| formula | symmetry | system | functional | remark | result |
|---|---|---|---|---|---|
| Al (aluminium) | #225 | isolated 1.13 nm thick (110) slab, 8-monolayer film, J ∥ [1$\bar{1}$0], 300 K | RPBE on rescaled r2SCAN geometries | not checked against measurements | ballistic conductance per width 21.4 G₀/nm; ballistic conductance per cross-sectional area 1.44 ×10¹⁵ S/m²; ratio to the bulk's ballistic conductance per area 0.998; ratio to the bulk's conductivity (at the same constant relaxation time) 0.839 |
| ordered Ge$_{0.25}$Si$_{0.75}$ | #115 | germanium-site bromine (BrGe), ordered alloy | r²SCAN | - | unpaired electrons (charge +1) 0.0; unpaired electrons (charge 0) 1; local moment on the Br atom (charge 0, in its PAW sphere) 0.04 μB |
| cleavage of the RuBr$_{2}$–O bond in gas-phase RuOBr$_{2}$ | - | - | B2GP-PLYP-D3(BJ)//ωB97X-D3(BJ) | not checked against measurements; a ground state's spin is unsure | bond dissociation energy at 0 K 4.83 eV |
| gas-phase reaction Ta(NEt)(OiPr)3 → Ta(NEt)(OiPr)2 + OiPr | - | - | ωB97M(2)//PBE0-D3(BJ) | not checked against measurements | bond dissociation enthalpy at 298 K 489.7 kJ/mol |
| clean Ge(001)-(2×1) surface, ε$_{xx}$ = ε$_{yy}$ = +1.5% | - | reaction SiHCl3(g) → SiHCl2* + Cl* (dissociative adsorption; the two halves go to facing atoms of two dimer rows) at whichever two nearby dimer atoms give the lowest path (bare Ge and bare Ge), 2.64 nm² slab cell | rev-vdW-DF2//r2SCAN+rVV10 | r2SCAN+rVV10 missed its lab check on barriers | activation barrier (from the adsorbed state) 0.10 eV; transition-state energy (relative to the separated reactants) -0.32 eV; reverse barrier 0.75 eV; overall barrier (largest rise from any state to a later one) 0.10 eV |
| Cu (copper) | #225 | one hydrogen atom captured by a single vacancy, hydrogen with 5 Cu in its first coordination shell | r²SCAN | rough, from a coarse k-mesh | relaxation volume -1.2 Å³ |
| MoSi2 | I4/mmm | Al migration by the vacancy mechanism, on Si's site, paired with a vacancy of Si, rich limits set by the pure elements or spontaneous vacancies, ignoring other compounds | r²SCAN | this method missed its lab check; may not be converged with the cell's size; diffusion in real samples may be far faster | activation energy of diffusion with equilibrium vacancies (Mo-rich) 2.48 eV; activation energy of diffusion with equilibrium vacancies (Si-rich) 3.19 eV |
| Si (elemental silicon) | - | interstitial hafnium atom (Hf$_{i}$), charge 0, spin 1, about C3v symmetry, nucleus: Si with 4 Si at 2.31 to 2.36 Å, 4.83 Å from the atom with the most spin, mean of 3 alike | PBEsol on HSE06 geometries | the ground state is unsure; sensitive to the k-mesh | net spin on the atom (in its Voronoi cell) 0.015 electrons |
| reactant complex of the gas-phase protolysis NiCp2 + N2H4 → Ni(NH2NH)Cp + CpH | - | spin triplet | ωB97M-V//ωB97X-D3(BJ) | not checked against measurements | enthalpy at 298 K relative to the separated reactants -12.8 kJ/mol |
| O loss from CoO(acac)* to give Co(acac)* and O* on Co(0001) | - | acac: acetylacetonate | RPBE//rev-vdW-DF2 | this method puts whole depositions too far uphill | reaction energy (each species adsorbed separately) 0.94 eV |
| amorphous In-Ga-Zn-O (In:Ga:Zn = 1:1:4) | - | Zn atom (bonded to 4 O; to 5 O without the defect; 3.47 Å from the defect) at an O vacancy (charge 0; the missing O was bonded to 4 Zn; nearest metals Zn at 1.5 Å, Zn at 1.8 Å, Zn at 1.9 Å, Zn at 2.8 Å and Zn at 3.3 Å) | HSE06 on r2SCAN geometries | such values missed their lab check; a learned potential made the glass | quadrupole coupling C_Q of ⁶⁷Zn 40.4 MHz |
| Al–acac bond cleavage (Al(acac)* → Al* + acac*) on the Mo(111) facet | - | acac: acetylacetonate | rev-vdW-DF2 | DFT didn't follow the whole path | Al-O distance in the transition state (breaking bond) 1.96 Å; magnitude of the transition state's imaginary frequency (rigid slab) 122 cm-1; net Bader charge on the adsorbate in the transition state -0.83 e; zero-point correction to the forward barrier -0.02 eV |
| product complex of the gas-phase ligand exchange Pt(MeCp)(CH3)3 + AlI3 → Pt(MeCp)(CH3)2I + Al(CH3)I2 | - | spin multiplicity 1 | ωB97X-D3(BJ) | - | entropy at 298 K and 1 bar relative to the separated reactants -197.5 J/(mol K); total Hirshfeld charge on the first reactant's atoms 0.18 e |
| near-interface regular oxygen atom, a-HfO$_{2}$ on a-In$_{2}$O$_{3}$ | - | 2.6 Å into the amorphous In2O3 from interface 2, total charge +1, reaction: O-H → H on another O, sought towards the channel's middle | HSE06 + transition-state theory with a kT/h prefactor | one path at one site in one model; an end point may not be fully relaxed; may include a change elsewhere in the stack; the end differs between HSE06 and r2SCAN; not checked against measurements | log10 of the zero-point-corrected reverse rate per second (at 125 °C) 5.9; log10 of the zero-point-corrected reverse rate per second (at 400 °C) 9.0 |
| bare Ru(0001) surface | - | band of the Mo-F stretch of F bonded to Mo and Ru (mixed with the skeletal bend at Ru bonded to F, Mo and 9 Ru; one mode per cell) at the reacting site after the step MoF6 → MoF5* + F*, lateral cell size 1.0 nm² | GGA-PBEsol | the product may have lower forms | mean length of the stretching bonds 1.974 Å |
| amorphous-phase InGaZnO$_{4}$ | - | H atom (of a hydroxyl; nearest O at 0.980 and 2.10 Å; its O has Zn at 1.98 Å (which has 4 O), In at 2.20 Å (6 O), In at 2.46 Å (6 O)) at interstitial H (charge +1; as a hydroxyl; nearest metals Zn at 2.4 Å, In at 2.7 Å, In at 2.9 Å, Zn at 2.9 Å and In at 2.9 Å) | r²SCAN | such values missed their lab check, which had only other elements; a learned potential made the glass; includes a lasting rearrangement of the glass | quadrupole coupling C_Q of ²H 0.253 MHz; field-gradient asymmetry η 0.01 |
| Al_Hf–V_O pair at the 180° (010) DW in polar o-phase Hf$_{0.5}$Zr$_{0.5}$O$_{2}$ (Pca2_1) | - | wall retaining the tetragonal pattern and polar-layer alignment, layer-by-layer cation order along [001], q = +1, defect at reduced coordinates (0, 0, 0) and (-0.25, -0.25, 0.25) of the nonpolar parent structure, 3-fold oxygen site, 53 Å² of wall per defect | LDA on r2SCAN+rVV10 geometries | not checked against measurements; uncorrected for its images' field, which can attract the wall | size of its energy difference between the two domains 0.077 eV |
| the sublimation Ga2Cl4H2(s) → Ga2Cl4H2(g) | - | molecular crystal, space group C2/c, 2 formula units per primitive cell | r2SCAN+rVV10//rev-vdW-DF2 | the same calculation in rev-vdW-DF2 missed its lab check on differences between like compounds | static sublimation energy (no vibrations) 87.4 kJ/mol; sublimation enthalpy at 298 K 82.3 kJ/mol |
| the reaction cyclo[C(CH)CHCHCHCH]* + O* → cyclo[C(C)CHCHCHCH]* + OH* on Rh(111) | - | - | rev-vdW-DF2 | this method missed its lab check | activation barrier from the separately adsorbed reactants 1.36 eV |
| amorphous In-Ga-Zn oxide (In:Ga:Zn = 1:3:2) | - | In atom (bonded to 5 O; 3.99 Å from the defect) (the higher in coupling of 2 such) at an O vacancy (charge +2; the missing O was bonded to 2 In, 1 Ga and 1 Zn; nearest metals Ga at 2.1 Å, In at 2.3 Å, Zn at 2.5 Å, In at 2.7 Å and Ga at 3.6 Å) | HSE06 on r2SCAN geometries | such values missed their lab check, which had only other elements; a learned potential made the glass; includes a lasting rearrangement of the glass | quadrupole coupling C_Q of ¹¹⁵In 367 MHz |
| Ir(CO)$_{2}$* → Ir(CO)* + CO* on Al/Ir-terminated IrAl(110) | - | - | harmonic transition-state theory on r2SCAN+rVV10//rev-vdW-DF2 | the same calculation in rev-vdW-DF2 missed its lab check on barriers; an earlier saddle may be higher | log10 of the forward rate constant in s⁻¹ (200 °C) 6.9; log10 of the forward rate constant in s⁻¹ (300 °C) 7.8; log10 of the forward rate constant in s⁻¹ (400 °C) 8.5; log10 of the backward rate constant in s⁻¹ (300 °C, per site at unit coverages) 8.0 |
| Ti$_{2}$InC MAX phase | - | - | RPBE | not checked against measurements | squared Drude plasma energy (along a) 15.7 eV²; squared Drude plasma energy (along c) 2.96 eV² |
| single interstitial Ni atom in a-CaMgSi$_{2}$O$_{6}$ | - | charge state 0, averaged over the lowest-energy site in each cell | r²SCAN | not checked against measurements; a learned potential made the glass | solution energy (against bulk Ni) 2.16 eV; solution energy (against a free Ni atom) -2.43 eV |
| hydrogen interstitial close to the amorphous HfO$_{2}$/amorphous SiO$_{2}$ interface | - | site in a-SiO$_{2}$ at 2.5 Å from interface no. 2, bound to 1 O in the +1 state and to 1 Si in the -1 state | HISS | one site in one model; includes a wider rearrangement of the stack; not converged with the cell's size; the same calculation in HSE06 missed its lab check | transition level above valence band of amorphous HfO2 (+1/-1) 4.30 eV |